crystal; case; theory; remark; result
β-Si3N4(0001) substrate with reactive-site densities of 6.0 OH/nm² and 6.0 NH/nm²; reaction O-H* + ZnEt2 → O-ZnEt* + C2H6 (first ligand exchange), surface cell area 1.50 nm²; transition-state theory on ωB97M-V//r²SCAN+rVV10 with a CCSD(T) cluster correction; r2SCAN+rVV10 missed its lab check on barriers; "lg(k/s⁻¹), adsorbed state → TS, at 100 °C 1.7; lg(k/s⁻¹), adsorbed state → TS, at 200 °C 4.1; lg(k/s⁻¹), adsorbed state → TS, at 300 °C 5.6; lg(k/s⁻¹), adsorbed state → TS, at 400 °C 6.7"
hydroxylated bixbyite Y2O3(111), with 3.1 bridging OH per nm²; reaction O-H* + AlMe3 → O-AlMe2* + CH4 (first ligand exchange), 1.94 nm² cell; transition-state theory on HSE06-D3(BJ)//r²SCAN+rVV10; "r2SCAN+rVV10 missed its lab check on barriers; a lower path may exist"; "lg(k/s⁻¹), adsorbed state → TS, at 100 °C -6.2; lg(k/s⁻¹), adsorbed state → TS, at 200 °C -2.2; lg(k/s⁻¹), adsorbed state → TS, at 300 °C 0.4; lg(k/s⁻¹), adsorbed state → TS, at 400 °C 2.3"
H-terminated Si(100)-(2×1) with one H per dimer atom; reaction Si-H* + AlH3(NMe3) → Si-AlH2(NMe3)* + H2 (ligand exchange on a hydrogen-ended surface), 1.18 nm² surface cell; transition-state theory on HSE06-D3(BJ)//r²SCAN+rVV10; not checked against measurements; "log10(kf/s⁻¹) at 100 °C starting from the adsorbed pre-reaction complex -3.1; log10(kf/s⁻¹) at 200 °C starting from the adsorbed pre-reaction complex 0.2; log10(kf/s⁻¹) at 300 °C starting from the adsorbed pre-reaction complex 2.4; log10(kf/s⁻¹) at 400 °C starting from the adsorbed pre-reaction complex 4.0"
4H-SiC(0001) with a monolayer of OH bonded atop the surface Si atoms, one per Si; reaction O-H* + InMe3 → O-InMe2* + CH4 (first ligand exchange), 0.98 nm² surface cell; transition-state theory on HSE06-D3(BJ)//r²SCAN+rVV10; "r2SCAN+rVV10 missed its lab check on barriers; on the hexagonally stacked one of this polytype's two terraces"; "log10(kf/s⁻¹) at 300 °C starting from the adsorbed pre-reaction complex 7.8; log10(kf/s⁻¹) at 400 °C starting from the adsorbed pre-reaction complex 8.5"
Ge(111), with one H on each top Ge atom; etch step (*Ge)GeH(OH)2 + HF(g) + H2O(g) → *GeH + GeHF(OH)2(g) + H2O(g) (HF breaking the last Ge-Ge back bond, with H2O as the proton's relay), 1.25 nm² cell; transition-state theory on RPBE//r²SCAN+rVV10; "r2SCAN+rVV10 missed its lab check on barriers; this method's largest rise lies between other states"; "log₁₀[k(25 °C)/s⁻¹] for reaction from the adsorbed complex -13.5; log₁₀[k(250 °C)/s⁻¹] for reaction from the adsorbed complex -2.1; log₁₀[k(600 °C)/s⁻¹] for reaction from the adsorbed complex 3.9"
hydroxylated α-cristobalite SiO2(101) (4.9 OH/nm², single silanols); etch step (*O)3SiBr + HCl(g) → (*O)2SiBrCl + *OH (HCl breaking the Si-O back bond), 1.63 nm² supercell; transition-state theory on rev-vdW-DF2//r²SCAN+rVV10; r2SCAN+rVV10 missed its lab check on barriers; "log₁₀[k(25 °C)/s⁻¹] for reaction from the adsorbed complex -18.4; log₁₀[k(250 °C)/s⁻¹] for reaction from the adsorbed complex -5.4; log₁₀[k(600 °C)/s⁻¹] for reaction from the adsorbed complex 1.5"
bare Cu(111); "reaction Co(C5H5)(CO)* → Co(C5H5)* + CO* (further dissociation; following CoCp(CO)2 → Co(C5H5)(CO)* + CO*; the grafted Co is bonded to three Cu of the surface), 0.88 nm² cell"; transition-state theory on rev-vdW-DF2//r²SCAN+rVV10; not checked against measurements; "log10[k(100 °C)/s⁻¹] -1.4; log10[k(200 °C)/s⁻¹] 1.7; log10[k(300 °C)/s⁻¹] 3.8; log10[k(400 °C)/s⁻¹] 5.2"
otherwise clean InAs(110); reaction CH3* + H* → CH4(g) (recombinative desorption) at two bonded surface atoms (In-CH3 and As-H), 1.57 nm² cell; transition-state theory on r²SCAN+rVV10; this method missed its lab check on barriers; "log10[k(400 °C)/s⁻¹] 2.0; log10[k(550 °C)/s⁻¹] 4.0; log10[k(700 °C)/s⁻¹] 5.4"
hydroxylated bixbyite In2O3(111), with 3.4 bridging OH per nm²; reaction O-H* + MgCp2 → O-Mg(C5H5)* + CpH (first ligand exchange), 1.78 nm² cell; transition-state theory on r²SCAN+rVV10; "this method missed its lab check on barriers; a higher saddle may lie on the way; a lower path may exist"; "lg(k/s⁻¹), adsorbed state → TS, at 100 °C -5.2; lg(k/s⁻¹), adsorbed state → TS, at 200 °C -1.4; lg(k/s⁻¹), adsorbed state → TS, at 300 °C 1.1; lg(k/s⁻¹), adsorbed state → TS, at 400 °C 2.8"
hydroxylated α-Al2O3(0001), with 15.3 bridging OH per nm²; "reaction O-H* + (O)2SiH2* → (O)3SiH* + H2 (later ligand exchange; following O-H* + SiH2Cl2 → O-SiH2Cl* + HCl and then O-H* + O-SiH2Cl* → (O)2SiH2* + HCl; the grafted Si is bonded to two O of the surface), 1.37 nm² surface cell"; transition-state theory on r²SCAN+rVV10; this method missed its lab check on barriers; "lg(k/s⁻¹) for passage through the transition state at 100 °C -3.7; lg(k/s⁻¹) for passage through the transition state at 200 °C -0.3; lg(k/s⁻¹) for passage through the transition state at 300 °C 2.0; lg(k/s⁻¹) for passage through the transition state at 400 °C 3.5"
H-terminated Si0.5Ge0.5(100)-(2×1) with one H per dimer atom; etch step (*Ge)(*Si)(*SiH)Ge(OH) + H2O(g) + H2O(g) → (*Si)(*SiH)Ge(OH)2 + *GeH + H2O(g) (H2O breaking the Ge-Ge back bond, with a second H2O as the proton's relay), Ge centre, starting bond lengths Ge–O 1.81 Å, Ge–Si 2.40 Å, Ge–Si 2.47 Å, Ge–Ge 2.45 Å, 2.45 Å bond cleaved, surface area per cell 1.22 nm²; transition-state theory on rev-vdW-DF2//r²SCAN+rVV10; "r2SCAN+rVV10 missed its lab check on barriers; one random arrangement of the alloy"; "log₁₀[k(25 °C)/s⁻¹] for reaction from the adsorbed complex -18.6; log₁₀[k(250 °C)/s⁻¹] for reaction from the adsorbed complex -5.8; log₁₀[k(600 °C)/s⁻¹] for reaction from the adsorbed complex 0.9"
hydroxylated anatase TiO2(001) with 4.7 terminal OH/nm²; "reaction (O)2Ti(NMe2)2* + H2O → (O)2Ti(NMe2)(OH)* + HNMe2 (co-reactant's ligand exchange; following O-H* + Ti(NMe2)4 → O-Ti(NMe2)3* + HNMe2 and then O-H* + O-Ti(NMe2)3* → (O)2Ti(NMe2)2* + HNMe2; the grafted Ti is bonded to two O of the surface), surface cell area 1.28 nm²"; transition-state theory on HSE06-D3(BJ)//r²SCAN+rVV10; "r2SCAN+rVV10 missed its lab check on barriers; other bonds change too; the starting fragment isn't quite the equation's"; "lg(k/s⁻¹), adsorbed state → TS, at 100 °C 1.1; lg(k/s⁻¹), adsorbed state → TS, at 200 °C 3.4; lg(k/s⁻¹), adsorbed state → TS, at 300 °C 4.9; lg(k/s⁻¹), adsorbed state → TS, at 400 °C 6.0"